First-principles data

Within DFT (PBEsol), Zr3Fe2Cu [#123] is found to have a volume per atom of 15.8 Å³ per atom. The (100) surface of Sc2Pt2Ga [Immm] (6.3 Å film) was studied in HISS+SOC, where its computed band-gap energy equals 0.00 eV.